{"formula": "Tl3LaS3", "sg": "P21/m", "case": "(20-1) surface", "xc": "r2SCAN+rVV10", "surface energy [J/m2]": 0.2}
{"formula": "Mo2Zn3Ga(10-10) surface", "sg": "P63/mmc", "xc": "r²SCAN", "surface energy [J/m2]": 1.8}
{"formula": "silver chromium disulfide(10-14) surface", "sg": "R3m", "xc": "r²SCAN", "remark": "may be polar", "surface energy [J/m2]": 0.6}
{"formula": "YMnCo4(311) surface", "sg": "F-43m", "xc": "r²SCAN", "surface energy [J/m2]": 1.9}